Calculated properties

compound  space group  case  method  remark  result
LiVPtCd  F4̄3m  -  PBEsol  -  lowest optical-branch frequency at the BZ center (negative for an imaginary mode) 169.4 cm⁻¹
antiperovskite Sr₃SnO  -  (001)-plane biaxial strain: -3%  LDA  -  strain energy 19.07 meV per atom; ⟨σ_∥⟩ (tension positive) -4.317 GPa
Ta₄Ru  I4/m  -  PET-OMat-S (machine-learned potential)  -  second-order elastic constant C44 70.72 GPa; Voigt-Reuss-Hill Poisson ratio ν_VRH 0.355; speed of sound (longitudinal, polycrystalline) 4.410 km/s; speed of sound (shear waves, polycrystal) 2.091 km/s; Debye temperature derived from elastic moduli 270.9 K
C2H7N3O2  P-1  +2.4% biaxial strain in the (010) plane, other dimensions held  r2SCAN  -  calculated E_g (direct) 4.248 eV
C₁₀F₄N₄S₄  P2₁/c  at the lattice parameters of C₁₀H₄N₄S₄  r2SCAN+D3(BJ)  -  lowest optical-branch frequency at the BZ center (negative for an imaginary mode) 35.46 cm⁻¹
Pb₂ZnS₃  Amm2  -  HSE06  -  calculated E_g (direct) 1.573 eV
GeW₄Se₁₀  P3̄m1  at the lattice parameters of HfW₄Se₁₀  rev-vdW-DF2  -  D(E) averaged from about 0.4 eV below to about 0.4 eV above E_F 0.468 states/eV per atom
Ca₃CoO  Pm3̄m  120° spin spiral  HSE06  doubtful  total energy relative to the calculation initialised with parallel magnetic moments 45.28 meV per Co atom
PtAg3  Pm-3m  -  EAM (force field)  without LO-TO splitting  highest phonon wavenumber at q = 0 (without LO–TO splitting) 193 cm⁻¹
C₁₈H₈N₄O₂  C2/m  pressurized to 4 GPa  r2SCAN+D3(BJ)  -  hole effective mass (harmonic mean over directions) 1.614 mₑ
PuSi  F4̄3m  -  PBEsol+SOC  not the ground state  D(E) averaged from about 0.2 eV below to about 0.2 eV above E_F 3.883 states/eV per atom; max. atomic spin moment m_s 4.474 μB; maximum on-site orbital magnetic moment (absolute value) 2.838 μB; total-energy difference E − E_Pnma 1280 meV per atom
CdHg₃Zn₄Se₈  P3m1  -  PBEsol  -  lowest optical-branch frequency at the BZ center (negative for an imaginary mode) 15.74 cm⁻¹
Sc₂Ag  I4/mmm  -  RPA@r2SCAN  -  formation enthalpy -0.13 eV per atom
Hf₂Ta₅  I4/mmm  -  MACE-MPA-0 (machine-learned potential)  without LO-TO splitting  highest phonon wavenumber at q = 0 (without LO–TO splitting) 143 cm⁻¹
Ta₃RhFe₂Al₃  P6̄2m  -  r2SCAN  doubtful: the average over energy may be far from the value at the Fermi level itself, and can even change the other way  D(E) averaged from about 0.2 eV below to about 0.2 eV above E_F 0.536 states/eV per atom
Zr₂N₂O  I4/mmm  (100)-plane biaxial strain: +2%  DSH  -  calculated E_g (direct) 3.626 eV
Ti₂Rh  I4/mmm  pressurized to 2.5 GPa  HSE06  -  volume 14.9 Å3/atom
Ga3Se2  R-3m  -  PBEsol  without LO-TO splitting  highest phonon wavenumber at q = 0 (without LO–TO splitting) 165 cm⁻¹
TaNi7  P-6m2  -  HSE06  -  Voigt-Reuss-Hill Poisson ratio ν_VRH 0.332; speed of sound (longitudinal, polycrystalline) 5.543 km/s; speed of sound (shear waves, polycrystal) 2.783 km/s; Debye temperature derived from elastic moduli 414.9 K
NaAgTa2N4  C2  C2 order  r2SCAN  doubtful  hole effective mass (harmonic mean over directions) 1.821 mₑ
BaSrZr2O6  Imm2  +1% uniaxial strain along [100]  rSCAN  -  calculated E_g (direct) 4.058 eV
Ni₅Si  Pmmn  spin-restricted  PBEsol  -  volume 10.4 Å3/atom
Hf₂Nb₂WC₅  R3m  +1.6% (0001) biaxial strain, out-of-plane dimension fixed  MACE-MPA-0 (machine-learned potential)  -  strain energy 13.06 meV per atom; ⟨σ_∥⟩ (tension positive) 10.87 GPa
MgScHf  I4mm  -  LDA  -  formation enthalpy -0.01 eV per atom